Task: estimate the r2SCAN+rVV10 result for Re3Se4F (#12).
Answer: volume 22.9 A^3/atom

Task: estimate the DFT-r2SCAN result for Mo2Mn4Al3C3 (#63).
Answer: bulk modulus B0 104 GPa

Task: estimate the DFT-r2SCAN result for In2Al (#147).
Answer: volume 23.0 A^3/atom

Task: estimate the r2SCAN+D4 result for Sb2As2Te3 (#166).
Answer: modulus of rigidity (G) 27 GPa and tensile modulus 67 GPa

Task: estimate the r2SCAN+rVV10 result for KTl2Fe3O6 (#4).
Answer: largest atom-resolved magnetic moment 3.49 μB, net magnetization 0.00 T and magnetic energy difference ΔE = E_other − EFM (lowest-energy other order) -406 meV per magnetic atom

Q: What does the RPA on the volume (on r2SCAN's orbitals) give for ordered Mg0.4Cd0.6S (#12)?
A: The RPA equilibrium volume is 18.99 A^3/atom.

Q: What does DFT-r2SCAN give for B2CO (#6)?
A: The ΔEf is -0.99 eV per atom.

Q: What does DFT-HSE06 give for TlAgF4 (#88)?
A: The theoretical minimum direct band gap is 0.79 eV and the bandgap calculated with spin–orbit coupling (SOC) is 0.71 eV.